Simulation summary

DFT-PBEsol gives trigonal SrCa$_2$Sb$_2$ (P$\bar{3}$m1) (remark: without LO-TO splitting) an ω$_{max}$(Γ) of 191 1/cm.
DFT-PBEsol gives rhombohedral CdMn$_2$ZrO$_6$ (R3) an enthalpy of formation of -2.04 eV per atom.
DFT-r2SCAN predicts that Ba2SrCl6 (P-62m) has a static ε$_r$ of 9.6.
GFN1-xTB (tight binding) gives tetragonal B$_2$NAs (P$\bar{4}$m2) (at 5 GPa) a calculated E$_g$ of 2.08 eV.
HSE06+D3 predicts that monoclinic LiYCl$_4$ (C2/m) has an average volume per atom of 25.8 A^3/atom.
EAM (force field) predicts that PdAu2 (C2/m) (remark: without LO-TO splitting) has an ω$_{max}$(Γ) of 154 1/cm.
DFT-r2SCAN predicts that tetragonal MgWPd$_6$ (P4/mmm) has an electronic DOS in a window of about ±0.2 eV centered on the Fermi energy of 0.322 states/eV per atom.
DFT-PBEsol gives hexagonal ScAgGa (P$\bar{6}$m2) a lowest zone-center optical phonon frequency (negative if imaginary) of 94.25 1/cm.